With DFT-PBE, we obtain for Zr3N4 (I-43d) a volume of 16 Å³ per atom.

Calculations on Ti3Pd4NiSi8 (Pm) (-1.5% uniaxial strain along [100]) with DFT-PBE yield a lattice constant a of 4.853 Å, a b-axis length of 3.596 Å, a unit cell dimension c of 13.51 Å, a crystal density of 6.055 g/cm3, an average nearest-neighbour interatomic distance of 2.430 Å and a shortest bond length from Si to its first coordination sphere of 2.336 Å.